Simulation summary

PBEsol gives Zn_Ru in Ru [Fm-3m, #225] (1 in 27) (remark: doubtful: it includes the strain energy of another functional's geometry) a ΔE_sub of 0.1 eV.
PET-OMat-S (machine-learned potential) gives vanadium incorporated on the Re sublattice in TiReSi [P31m, #157] (1 in 9) a ΔE_sub of 0.2 eV.
PBEsol predicts that In substituting for Cd in CdHgSeTe [R3m] (1 in 7) has a ΔE_sub of 0.3 eV.
rVV10 predicts that As_Se in BiSbSeTe2 [R3m, #160] (1 in 7) (remark: doubtful: it includes the strain energy of another functional's geometry) has a ΔE_sub of 1.3 eV.
rev-vdW-DF2 predicts that Br substituting for S (next to 3 Sn) in Sn2PtS4Se2 [P-3m1] (1 in 16) has a ΔE_sub of -0.1 eV.
r²SCAN+D3(BJ)+SOC predicts that In_Sn in AgSn2 [Fm-3m, #225] (1 in 16) (remark: doubtful: it includes the strain energy of another functional's geometry) has a ΔE_sub of -0.3 eV.
PBEsol gives As_Si (next to 5 Si and 5 W) in TaW3Si8 [Fmmm, #69] (1 in 16) (remark: doubtful: it includes the strain energy of another functional's geometry) a ΔE_sub of 0.9 eV.
r²SCAN+SOC gives Nb substituting for Ta in a sheet of TaS2 (under +4% of biaxial strain in its plane, 1 in 12) (remark: doubtful: it includes the strain energy of another functional's geometry) a ΔE_sub of -0.2 eV.
BLYP gives Pb substituting for In in InBN2 [P-4m2] (1 in 8) (remark: doubtful: it includes the strain energy of another functional's geometry) a ΔE_sub of 2.8 eV.
MACE-MPA-0 (machine-learned potential) predicts that Si_Ga in GaAlO3 [R3c, #161] (1 in 8) has a ΔE_sub of -1.2 eV.
r2SCAN predicts that Ti_Ta in Ta3CN2 [R32, #155] (1 in 12) has a ΔE_sub of -0.1 eV.
r²SCAN+rVV10 predicts that Bi_Te in Hf2ZrSe5Te [P3m1, #156] (1 in 4) (remark: doubtful: it includes the strain energy of another functional's geometry) has a ΔE_sub of 1.7 eV.
MACE-MPA-0 (machine-learned potential) gives O_N in Ti4BNS2 [P-3m1, #164] (1 in 4) a ΔE_sub of -1.2 eV.
PET-OMat-S (machine-learned potential) predicts that Ga substituting for Cd (site 3 of 3) in Th8Cd3Cu [P422] (1 in 6) has a ΔE_sub of -0.9 eV.
PBE+D3(BJ) predicts that Pb_In in InGa3Se2S2 [P3m1, #156] (1 in 4) has a ΔE_sub of 1.6 eV.
PBEsol gives Ge_Si in SiO2 [I-4, #82] (1 in 12) (remark: doubtful: it includes the strain energy of another functional's geometry) a ΔE_sub of 3.6 eV.
MACE-MPA-0 (machine-learned potential) gives Bi substituting for Te in Sn2S3Te [R-3m] (1 in 4) a ΔE_sub of 0.8 eV.
LDA predicts that Sb_Te in TlGaSeTe [P-6m2, #187] (1 in 8) (remark: doubtful: it includes the strain energy of another functional's geometry) has a ΔE_sub of 1.0 eV.
LDA gives Ge_Ga in ordered Ga0.5Al0.5Sb [R3m, #160] (1 in 7) (remark: doubtful: it includes the strain energy of another functional's geometry) a ΔE_sub of 1.1 eV.
LDA gives Te_I (site 1 of 2) in β-BiI (1 in 12) (remark: doubtful: it includes the strain energy of another functional's geometry) a ΔE_sub of 1.1 eV.
LDA predicts that Si substituting for Al in InAlN2 [P3m1] (1 in 9) has a ΔE_sub of 1.5 eV.
MACE-MPA-0+D3(BJ) (machine-learned potential) predicts that Cl_S (6-fold site) in Sb2S3 [R-3m, #166] (under -0.5% of biaxial strain in the (0001) plane, 1 in 21) has a ΔE_sub of -0.3 eV.
PBEsol gives Ga_Si (next to 6 Co, 1 Rh and 6 Si) in RhCo3Si4 [R3, #146] (1 in 16) (remark: doubtful: it includes the strain energy of another functional's geometry) a ΔE_sub of 0.6 eV.
PBEsol gives I_Cl in LiInAsCl [R3m, #160] (1 in 7) a ΔE_sub of 0.7 eV.
PBEsol gives B_C (next to 4 Si) in NbSi4C5 [Cm, #8] (1 in 25) a ΔE_sub of 1.0 eV.
PBEsol gives Cd substituting for Al (site 1 of 2) in Ga3AlAs4 [Cm] (1 in 4) a ΔE_sub of 1.3 eV.
MACE-MPA-0+D3(BJ) (machine-learned potential) predicts that Sb substituting for Se in HfSn2S5Se [P3m1] (1 in 4) has a ΔE_sub of 1.4 eV.
PET-OMAD-S (machine-learned potential) predicts that Mg_Ag (site 4 of 4) in Ag9In2Sn [P2/m, #10] (1 in 18) has a ΔE_sub of -0.5 eV.
PET-OMat-S (machine-learned potential) predicts that As substituting for Si in WSiGe [Cmmm] (1 in 12) has a ΔE_sub of 0.9 eV.
r²SCAN+D3(BJ) gives C_N (site 4 of 4) in ordered Al0.25Ga0.75N [P3m1, #156] (1 in 16) a ΔE_sub of 3.7 eV.
LDA predicts that Te_Se (site 2 of 6) in MgCd4ZnSe6 [Pm, #6] (1 in 12) has a ΔE_sub of 0.5 eV.
PBE+D3(BJ) predicts that As substituting for Sb in Ga2Al2P3Sb [R3m] (1 in 4) (remark: doubtful: it includes the strain energy of another functional's geometry) has a ΔE_sub of -1.1 eV.